First-principles data

With GGA-PBE, we obtain for Mn2CuAuIn8 (space group P422, no. 89) (uniaxial strain ∥ [110]: +2%, transverse dimensions constant) a mean nearest-neighbor separation of 2.838 Å, a minimum distance from Mn to its nearest neighbors of 2.796 Å and a largest Mn–ligand distance in the first coordination shell of 2.964 Å. Calculations on Ta3N5 (space group Imm2) (+3% biaxial strain in the (001) plane, other dimensions held) with r²SCAN yield a mean nearest-neighbor separation of 2.033 Å, a minimum distance from N to its nearest neighbors of 2.003 Å and a largest N–ligand distance in the first coordination shell of 2.408 Å. Calculations on Ca4Cu2PbBi (space group R-3m, no. 166) (fixed Ca4Ag2PbBi cell) with GGA-PBE yield a mean nearest-neighbor separation of 3.180 Å and an average Cu-site bond length (14 nearest neighbors) of 3.536 Å. Calculations on ordered Ta0.5Nb0.5C (space group R-3m, no. 166) ((0001) biaxial strain, ε_∥ = +3.6%, ε_⊥ = 0) with GGA-PBEsol yield a mean nearest-neighbor separation of 2.271 Å, a minimum distance from Nb to its nearest neighbors of 2.288 Å and a largest Nb–ligand distance in the first coordination shell of 2.288 Å.